First-principles data

We ran r2SCAN meta-GGA on S-doped Cu and found that its change in stacking fault energy per unit solute concentration is -9.20 mJ/m² per at.%, its SFE of the pure metal is 51.1 mJ/m² and its volume misfit of the solute atom is 3.91 Å³.